r2SCAN gives a Zn atom (bonded to 4 O; 3.67 Å from the defect) at interstitial H (charge -1; as H on metal; nearest metals Ga at 1.6 Å, Ga at 2.0 Å, Ga at 2.8 Å, Zn at 3.3 Å and In at 3.4 Å) in amorphous InGaZnO4 with a low mass density of 4.75 g cm⁻³ (remark: such values missed their lab check; a learned potential made the glass; usually not the lowest form at this charge) a ⁶⁷Zn quadrupole coupling constant (C_Q) of 31.5 MHz and a quadrupolar asymmetry parameter ηQ of 0.64.

ωB97X-D3(BJ) predicts that the transition state of the gas-phase silylation VOCl3 + Si2H6 → VO(SiH3)Cl2 + SiH3Cl (singlet path) has an absolute value of the imaginary frequency of 159 cm-1, an additional inter-reactant V–Si bond distance of 2.77 angstrom, a MBO(V–Si) for the additional bond between reactants 1 and 2 of 0.25 and a Hirshfeld charge of the first reactant fragment of -0.22 e.

r2SCAN molecular dynamics predicts that the recoil ejection of Hf from the surface of fluorinated monoclinic HfO2(001), with 7.6 bridging F per nm² (kick along the outward normal to the Hf atom, which has 4 Hf-O and 2 Hf-F bonds to the surface and lies 1.13 Å below the highest atom, 1.06 nm² cell at 0 K, one trajectory after a recoil of 17.35 eV) (remark: may be off, as the trajectory didn't conserve energy well) has a force pulling the Hf atom back toward the surface at 13.72 fs of 6.40 eV/Å, a force pulling the Hf atom back toward the surface at 25.44 fs of 5.28 eV/Å, a force pulling the Hf atom back toward the surface at 41.09 fs of 4.48 eV/Å, a force pulling the Hf atom back toward the surface at 58.63 fs of 4.98 eV/Å, a force pulling the Hf atom back toward the surface at 76.63 fs of 6.52 eV/Å and a force pulling the Hf atom back toward the surface at 103.55 fs of 5.04 eV/Å.

detailed balance with unit sticking on r2SCAN+rVV10//rev-vdW-DF2 predicts that TaF4/Al3Ta(110) (Al-terminated) (remark: the same calculation in rev-vdW-DF2 missed its lab check on binding energies) has a log₁₀ of the desorption rate coefficient in s⁻¹ at 200 °C of -16.5, a log₁₀ of the desorption rate coefficient in s⁻¹ at 300 °C of -10.5 and a log₁₀ of the desorption rate coefficient in s⁻¹ at 400 °C of -6.4.